Simulation summary

HISS gives the (101) surface of Al2BaTe4 [P4/nbm] (10.5 Å thick layer) (remark: doubtful: it includes the strain energy of another functional's geometry) a surface formation energy of 0.5 J m-2.

DFT-LDA gives the (100) surface of PdSc2Si2 [P4/mbm] (9.5 Å thick layer) (remark: doubtful: it includes the strain energy of another functional's geometry) a surface formation energy of 2.0 J m-2.